Fe3(O2)4(PO4)2 (P-1)
functional: r2SCAN+U+rVV10
volume per atom: 13.6 A^3/atom

Ti2V (Cmmm)
functional: r²SCAN
volume per atom: 16.6 A^3/atom

CuCrIrO6 (P-31c)
functional: r²SCAN
volume per atom: 10.2 A^3/atom

C14H12MnN2O6 (P2_1/c)
functional: r2SCAN+rVV10
volume per atom: 9.9 A^3/atom